| Formula | Symmetry | Case | Method | Result |
|---|---|---|---|---|
| L12 Ni3Mn | Pm-3m, No. 221 | - | DFT (PBEsol) | density of states within about 0.2 eV of the Fermi level 1.125 states/eV per atom; spin polarisation near the Fermi level 13.79 %; shear modulus (Hill average) 109.2 GPa; Young's modulus (Hill average) 278.4 GPa; elastic constant C11 296.5 GPa; elastic constant C12 161.6 GPa |
| MnRuCo2Pb2 | P-3m1, No. 164 | uniaxial strain ∥ [1-100]: +1.5% | revPBE | net magnetic moment 0.94 μB per atom |